Simulation summary

[r2SCAN meta-GGA] Lu2Si2O7 [P21/m], point defect N_O (site 5 of 5), 1 in every 28 substituted: substitution energy = 5.4 eV
[r2SCAN meta-GGA] RhNi3Al4 [P4/mmm], point defect Cu_Ni (site 1 of 2), 1 in every 12 substituted: substitution energy = 0.8 eV